Simulation summary

Compound  Symmetry  Case  Theory  Remark  Result
triclinic AuN₂Te  P1̄  -  r2SCAN+D3(BJ)  -  lattice constant a 3.946 Å; lattice constant b 6.493 Å; density 5.609 g/cm³; mean distance to the nearest neighbour 1.845 Å; mean distance from Au to its 2 nearest neighbours 2.619 Å
Ga<sub>5</sub>N<sub>2</sub>As<sub>3</sub>  Imm2, No. 44  -  Hartree-Fock  -  volume 18.0 Å³/atom
NbTa<sub>3</sub>C<sub>2</sub>  Pm, No. 6  -  PET-OMAD-S (machine-learned potential)  -  formation energy -0.63 eV/atom
Ti<sub>3</sub>Te  Pm-3m, No. 221  -  r2SCAN+SOC  -  formation energy -0.33 eV/atom
Be<sub>3</sub>Mg<sub>3</sub>Se<sub>4</sub>Te<sub>2</sub>  P3m1, No. 156  -  HSE06  -  formation energy -0.91 eV/atom
AgPtZrMg  F-43m, No. 216  -  PBEsol  -  bulk modulus 134 GPa
Zn<sub>2</sub>Hg<sub>2</sub>CdS<sub>5</sub>  Imm2, No. 44  -  r2SCAN  -  density 5.775 g/cm³; mean distance to the nearest neighbour 2.450 Å; lattice constant a 3.996 Å; lattice constant b 3.999 Å; lattice constant c 28.96 Å; mean distance from the S site to its 4 nearest neighbours 2.471 Å
NbTaAs<sub>2</sub>O<sub>10</sub>  Amm2, No. 38  -  HISS  -  volume 14.5 Å³/atom
LiGaSSe  I212121  -  HSE06  -  calculated band gap 3.66 eV
AgCuSrGeS<sub>3</sub>Se  P1, No. 1  -  HISS  doubtful: this method may have relaxed the cell to another structure than the given one  calculated band gap 2.34 eV
TiSi4C5  Cm  -  LDA  doubtful: it includes the strain energy of another functional's geometry  formation energy 0.52 eV/atom
Zn<sub>2</sub>CdMg<sub>5</sub>O<sub>8</sub>  P4/mmm, No. 123  P = 10 GPa  evGW@r2SCAN  -  calculated band gap 3.43 eV